DFT results

Within rev-vdW-DF2, NH2 precursor or reactant on an unpassivated cubic TaN (100) surface, distorted (intact molecule, surface coverage 0.65 nm^-2) (remark: the thin slab distorts; the surface is metastable, as it has a lower form) is found to have a shortest adsorbate–surface N–Ta distance of 2.27 Å.